{"compound": "clean gold (111) surface", "system": "ordered monolayer of the carboxylic acid C7HF5O2 (R-COOH → RCOO* + ½ H2, R = pentafluorophenyl), 3.43 molecules per nm², 2 per cell", "method": "r2SCAN+rVV10 on rev-vdW-DF2 geometries", "remark": "this kind of calculation missed its lab check; such changes were mostly too negative; without the herringbone reconstruction", "WF shift vs. uncoated substrate [eV]": 0.92}